We ran r2SCAN on the (10-10) surface of CoGaU (No. 189) (terminated by Ga over Co) and found that its work function is 4.3 eV.
When the (011) surface of AlCo6Fe5 (No. 71) (terminated by half a plane of Al over Co) is calculated with r2SCAN, the work function is 4.0 eV.